Calculated properties

AgCuCl4 (silver copper chloride) [C2/c]; r²SCAN+rVV10; atomic volume: 23.1 Å³ per atom
La3Y5Se8 (lanthanum yttrium selenide) [R-3m]; r²SCAN+rVV10; La 5d projected DOS at the Fermi level (states/eV per La atom): 0.81; La 4f projected DOS at the Fermi level (states/eV per La atom): 0.23; Y 4d projected DOS at the Fermi level (states/eV per Y atom): 0.75; Se 4p projected DOS at the Fermi level (states/eV per Se atom): 0.072
CsYW2O8 (cesium yttrium tungsten oxide) [P-3m1]; r²SCAN+SOC; SOC-induced valence-band spin splitting: 0.00 meV; valence-band spin-splitting coefficient α: 0.00 eV Å; conduction-band spin splitting: 0.00 meV; coefficient α of the linear-in-k spin splitting in the conduction band: 0.00 eV Å
Yb2CdGe2 [P4/mbm]; DFT-r2SCAN (remark: metallic, and in good metals electrons carry most of the heat); K/μ: 1.58; longitudinal elastic wave velocity (v_l): 3.59 km/s; transverse sound velocity: 2.10 km/s; average speed of sound: 2.33 km/s; θ_Debye: 246 K; amorphous limit of the lattice thermal conductivity: 0.54 W/m-K